C5H12ClN3O2 (P21) / r2SCAN+rVV10 / n(N 2p) per atom summed over filled states: 4.0 / DOS-weighted average of E − E_VBM over occupied N 2p states: -5.90 eV / n(Cl 3p) per atom summed over filled states: 5.7 / DOS-weighted average of E − E_VBM over occupied Cl 3p states: -0.90 eV
Ni6 P1 Si2 (P-62m) / r2SCAN / n(Ni 3d) per atom summed over filled states: 8.9 / Ni 3d-band center vs. EF (occupied states): -2.80 eV / n(Si 3p) per atom summed over filled states: 3.1 / Si 3p-band center vs. EF (occupied states): -5.08 eV / n(P 3p) per atom summed over filled states: 3.8 / P 3p-band center vs. EF (occupied states): -6.56 eV